Within r²SCAN+rVV10 with HSE06 band edges, RuAl(110)/ZrO2(210) (polar orthorhombic hafnia type) is found to have a Schottky barrier Φn of 2.06 eV. Cu(111)/scheelite-type SrMoO4(001) was studied in r²SCAN+rVV10 with HSE06 band edges, where its Schottky barrier Φn equals 0.89 eV. Within r²SCAN+rVV10, Mo3Ga(110) on a Te(10-10) substrate is found to have a shortest nearest-neighbour distance across the interface of 2.73 angstrom and an interface dipole Δ of -0.83 eV. Within r²SCAN, VPt on 3C-SiC(110) is found to have an interfacial energy σ of 2.18 J m⁻². Al(001)/C49-type HfSi2(101) was studied in r²SCAN+rVV10, where its interface separation energy equals 2.07 J m⁻², its Wad (capped at 2γ_metal) equals 2.07 J m⁻², its Young–Dupré contact angle equals 43 degrees and its interfacial distance equals 1.75 angstrom. Within r²SCAN+rVV10, I41/amd YPO4(110) on Fm-3m BaSe(100) is found to have a work of separation per unit area of 0.56 J m⁻², a shortest nearest-neighbour distance across the interface of 2.72 angstrom and an interface dipole Δ of 0.85 eV. Fm-3m Ir(111) on Immm Li2PdO2(001) was studied in r²SCAN+rVV10 with HSE06 band edges (remark: this method failed a lab check: a barrier's change between two metals on one substrate), where its Schottky barrier Φn equals 1.63 eV and its Schottky barrier Φp equals 1.62 eV. TaN(10-11) (P-6m2) on a SnSb2Te4(0001) substrate was studied in r²SCAN+rVV10, where its shortest nearest-neighbour distance across the interface equals 2.73 angstrom and its interface dipole Δ equals 0.22 eV. Within r²SCAN+rVV10 with HSE06 band edges, P63/mmc Sr(0001) on F-43m BAs(110) (remark: this method failed a lab check: a barrier's change between two metals on one substrate) is found to have a Schottky barrier Φn of 1.31 eV and a Schottky barrier Φp of 0.44 eV. CaSi on GaAs(110) was studied in r²SCAN with HSE06 band edges (remark: this method failed a lab check: a barrier's change between two contacts on one III–V crystal; this method failed a lab check: a barrier's change between two nitrides or other such compounds on Si or Ge), where its Schottky barrier Φn equals 0.09 eV and its Schottky barrier Φp equals 1.14 eV. Within HSE06 + SOC, the interface of Ge with Ge0.15625Si0.84375, coherently strained to (001)-oriented Ge is found to have a conduction band offset ΔEc (positive if lower in Ge) of -0.645 eV, a valence band offset ΔEv (positive if lower in Ge0.15625Si0.84375) of 0.440 eV, a computed bandgap of Ge of 0.716 eV and a computed bandgap of Ge0.15625Si0.84375 of 0.510 eV. amorphous Mg0.6Al0.4O1.2 on 3C-SiC was studied in dielectric-dependent PBE0 (remark: a learned potential made the glass; this method failed its lab check), where its computed Eg,ins equals 6.399 eV.